First-principles data

formula, symmetry, system, theory, remark, result
the reaction CNH* → NH* + C* on Si-terminated Mo3Si(110), -, -, RPBE//rev-vdW-DF2, -, activation barrier from the adsorbed reactant 1.58 eV
yttrium-doped wurtzite AlN (8.33% of cation sites), -, "(0001) film, equibiaxial strain 0%, one SQS realization, cell contents Al44Y4N48", r²SCAN+rVV10, -, mean Bader charge of Al 2.50 e; mean Bader charge of Y 1.97 e; mean Bader charge of N -2.45 e
"amorphous mixed oxide of indium, gallium and zinc in the atomic proportions 10:1:1", -, "O atom (bonded to 4 In; 2.68 Å from the defect) at an O vacancy holding one H (charge -1; as H on metal; the missing O was bonded to 4 In; nearest metals In at 1.7 Å, In at 1.9 Å, In at 2.2 Å, In at 3.1 Å and In at 3.7 Å)", LAK on r²SCAN geometries, "such values missed their lab check; a learned potential made the glass; it may ionize in a larger cell; metals trap two of the electrons, and in HSE06 such forms are almost never as stable as charge +1", quadrupole coupling C_Q of ¹⁷O 1.36 MHz
clean (0001) facet of Ru, -, "HfCl4 adsorbed on a full inhibitor layer of hexanethiol (bound by HexSH → C6H13S* + ½ H2; 5.7 per nm²), less one molecule per cell,, lateral cell area: 1.57 nm²", optB88-vdW//r²SCAN+rVV10, not checked against measurements, molecular adsorption energy (negative if bound) -0.68 eV
"fluorinated monoclinic ZrO2(-111), with 18.0 F per nm²", -, "etch step *ZrF5 + *O + HF(g) + HF(g) → *ZrF5-F + *O-H + HF(g) (HF splitting its H-F bond over ZrF5 and O, with a second HF as the proton's relay), periodic slab with a lateral area of 1.33 nm²", HSE06-D3(BJ)//r²SCAN+rVV10, "not checked against measurements; other bonds change too; the product isn't quite the equation's; the surface is metastable, as it has a lower form", "reaction energy (from the separated reactants to the separated products) 0.21 eV; reaction energy (from the separated reactants to the adsorbed products, before desorption) -0.22 eV; desorption energy of the gaseous product 0.43 eV"
amorphous SiO2 with 4.1 OH per nm², -, "reaction O-H* + CoCp2 → O-Co(C5H5)* + CpH (CoCp2 = bis(cyclopentadienyl)cobalt), 1.45 nm² cell", r²SCAN+rVV10, not checked against measurements; one patch of a glass that a learned potential made; other bonds change too; the slab has a lower form, reaction energy (from the separated reactants to the adsorbed products) -0.65 eV
rock-salt TiN, No. 225, "rhenium–vacancy pair moving on the titanium sublattice, path: the lowest for long-range travel", RPBE, not checked against measurements, migration barrier 3.73 eV
F_O defect in a-In-Ga-Zn-O with a cation ratio of In:Ga:Zn = 2:1:1, -, "mean over sites, EF = Ec, versus ½F2 and ½O2", DD-PBE0, "a learned potential made the glass; not checked against measurements; the sites that gave a value needn't be typical; some sites trap no further electrons; some of its traps are shallow in r2SCAN, and may ionise in a larger cell", formation energy (charge -1) 0.41 eV
aqueous cleavage of the Si-H bond of SiH(SiH3)2-H (a cluster model of silicon) by water (helped by ethylenediamine), -, "3 additional explicit water molecules, 1 M etchant, associative mechanism", PBE0-D3(BJ)/SMD//B3LYP-D4, this method missed its lab check, "Gibbs energy barrier at 25 °C (largest rise from the reactants or any minimum reached first) 72.8 kJ/mol; log10 of the Eyring rate per bond in s⁻¹ (25 °C, 1 mol/L of etchant) 0.0"
solid Zr(thd)3(NO3), -, "disordered molecular solid treated as ordered, P-1 symmetry, primitive cell of 2 formula units, packing assumed from the corresponding hafnium compound", PBE0-D4//rev-vdW-DF2, the same calculation in rev-vdW-DF2 missed its lab check on differences between like compounds, static sublimation energy (no vibrations) 139.3 kJ/mol; sublimation enthalpy at 298 K (estimated as the static energy minus 2RT) 134.4 kJ/mol; D4 dispersion part of the static sublimation energy 167.3 kJ/mol
tetragonal (P42/nmc) HfO2 with Mg on 3.12% of the cation sites and compensating vacancies on 1.56% of the O sites, -, "clamped to the polar phase's (111) plane at -3% biaxial strain, in its own lowest orientation, one quasi-random Hf31MgO63 cell", DFT-r2SCAN, "not checked against measurements; the tetragonal cell is distorted, and is tetragonal only on average", mean optical permittivity 4.51
"amorphous mixed oxide of indium, gallium and zinc in the atomic proportions 3:1:2", -, "O atom (bonded to 2 In, 1 Ga and 1 Zn; to 1 In, 1 Ga and 2 Zn without the defect; 2.68 Å from the defect) at interstitial H (charge -1; as H on metal; nearest metals Ga at 1.6 Å, Zn at 2.1 Å, In at 3.1 Å, Zn at 3.2 Å and In at 3.3 Å)", HSE06 on r²SCAN geometries, such values missed their lab check; a learned potential made the glass; usually not the lowest form at this charge; includes a lasting rearrangement of the glass, quadrupole coupling C_Q of ¹⁷O 2.19 MHz